Computed values

1. Ru(dmbd)(CO)3 adsorbed on Ru(0001) precovered with 10.1 H per nm², 1.59 nm² cell, dmbd: 2,3-dimethylbutadiene: optB88-vdW//rev-vdW-DF2 (remark: the same calculation in rev-vdW-DF2 missed its lab check on clean surfaces; a ligand is bound by another atom than usual; an adsorbed state may be short-lived; the search may have missed a lower arrangement of the layer) adsorption energy relative to that on the clean surface (positive = destabilized) 0.59 eV